Calculated properties

According to PBEsol, the (100) surface plane of IrCoSi2 in P2_1, no. 4 (4.6 Å film) has a surface formation energy of 1.79 J m⁻².
At the PBEsol level, the (010) surface plane of GeSi2N4 in P2_1/m, no. 11 (7.4 Å film) shows a surface formation energy of 2.62 J m⁻².
According to PBE, the (010) surface plane of Mg3Zn3SSe5 in Cm, no. 8 (12.3 Å film) has a surface formation energy of 0.35 J m⁻².
According to PBE, the (11-20) surface of TaNbMo3 in R3m (6.8 Å film) has a surface formation energy of 2.78 J m⁻².
At the r²SCAN level, the (11-20) surface plane of ordered Mg0.2Zn0.8S in R3m, no. 160 (3.9 Å film) shows a surface formation energy of 0.45 J m⁻².
At the PET-OMAD-S (machine-learned potential) level, the (010) surface of Bi2Sb2S3Te3 in Cm (4.1 Å film) shows a surface formation energy of 0.22 J m⁻².
According to PBEsol, the (100) surface plane of ordered RuGe0.5Si0.5 in P2_1, no. 4 (4.8 Å film) (remark: doubtful: it includes the strain energy of another functional's geometry) has a surface formation energy of 1.98 J m⁻².
According to PET-OMAD-S (machine-learned potential), the (010) surface plane of Ag2CuSn in P2_1/m, no. 11 (9.3 Å film) has a surface formation energy of 0.85 J m⁻².
At the SevenNet-0 (machine-learned potential) level, the (001) surface plane of ZnSnO3 in C2/m, no. 12 (11.8 Å film) shows a surface formation energy of 0.55 J m⁻².
At the r²SCAN level, the (110) surface plane of ZrTi2N3 in I4/mmm, no. 139 (8.7 Å film) (remark: doubtful: it includes the strain energy of another functional's geometry) shows a surface formation energy of 1.41 J m⁻².
At the PBEsol level, the (11-20) surface plane of ordered Ga0.75Al0.25N in P3m1, no. 156 (7.9 Å film) shows a surface formation energy of 2.01 J m⁻².
According to LDA, the (001) surface plane of rock-salt ZrN (6.9 Å film) (remark: doubtful: it includes the strain energy of another functional's geometry) has a surface formation energy of 1.82 J m⁻².
At the PBEsol level, the (11-20) surface plane of AgInS2 in P3m1, no. 156 (6.1 Å film) shows a surface formation energy of 0.28 J m⁻².
At the LDA level, the (001) surface of tetragonal LaC2 in I4/mmm (13.1 Å film) (remark: doubtful: it includes the strain energy of another functional's geometry) shows a surface formation energy of 1.05 J m⁻².
At the PET-OMat-S (machine-learned potential) level, the (100) surface plane of C16 Al2Cu (9.1 Å film) shows a surface formation energy of 1.23 J m⁻².
According to PBE, the (0001) surface plane of corundum-type In2S3 (8.8 Å film) (remark: doubtful: it includes the strain energy of another functional's geometry) has a surface formation energy of 0.05 J m⁻².